First-principles data

| compound | case | theory | sphere-integrated magnetic moment on the P after 9.49 fs [μB] | sphere-integrated magnetic moment on the P after 18.42 fs [μB] | sphere-integrated magnetic moment on the P after 28.58 fs [μB] | sphere-integrated magnetic moment on the P after 42.19 fs [μB] | sphere-integrated magnetic moment on the P after 57.36 fs [μB] | sphere-integrated magnetic moment on the P after 79.19 fs [μB] |
|---|---|---|---|---|---|---|---|---|
| bare InP(110) | recoil ejection of P from the surface, kick 25° from the outward normal at a random open azimuth to the P atom, which has 3 P-In bonds to the surface and lies 0.01 Å below the highest atom, 1.47 nm² cell at 0 K, one trajectory after a recoil of 7.278 eV | r²SCAN molecular dynamics | 0.00 | 0.00 | 0.20 | 0.80 | 0.90 | 1.04 |